Simulation summary

| formula | symmetry | method | remark | result | experiment |
|---|---|---|---|---|---|
| Fe3Sn | Pmmn | r²SCAN with spin–orbit coupling | - | magnetocrystalline anisotropy K 0.088 MJ/m³; MCA energy 0.010 meV per magnetic atom; μ₀M_spin 1.65 T | Fe3Sn (P63/mmc): magnetic anisotropy constant = 1.8 MJ/m³ (magnitude only; easy-plane anisotropy, oriented powder, from anisotropy field), saturation magnetisation = 1.48 T (300 K) |
| hexagonal Al1 Au1 La1 | P-6m2 | r2SCAN | - | wavelength of the dip in reflectivity 600 nm; reflectance at the dip 46 % | - |
| monoclinic As2 La6 P3 S1 | C2/m | r²SCAN+rVV10 | metallic, and in good metals electrons carry most of the heat | ratio of bulk to shear moduli (K/G) 1.65; P-wave velocity VP 5.05 km s⁻¹; sound velocity vT (shear mode) 2.92 km s⁻¹; mean sound speed 3.24 km s⁻¹; Debye characteristic temperature 319 K; κL,min 0.66 W/(m·K) | - |
| monoclinic B2 S6 Sr3 | C2/m | r²SCAN shifted to the HSE06 gap | - | refractive index in the long-wavelength limit 2.12; electronic contribution to the dielectric constant 4.51; index of refraction at 589 nm 2.22; static electronic birefringence 0.242; birefringence at 589 nm 0.296; V-number 16 | - |
| monoclinic Ga3 In1 Y3 | C2/m | r2SCAN | - | formation energy per atom -0.70 eV per atom | - |
| triclinic Fe9 O16 Ti3 | P-1 | HSE06 | - | maximum magnitude of the atomic-sphere moment μ(Fe) 3.80 μB | - |
| orthorhombic Fe2 Mo1 Pt5 | Pbam | r2SCAN | - | NN Mo–Pt separation 2.69 Å; NN Fe–Pt separation 2.71 Å; Pt–Pt nearest-neighbor distance 2.73 Å | - |
| tetragonal B1 Co2 Fe1 Hf1 | P4/mmm | r2SCAN | - | total DOS at the Fermi energy calculated with SOC 0.44 per eV per atom; E_coh (SOC) 5.45 eV per atom | - |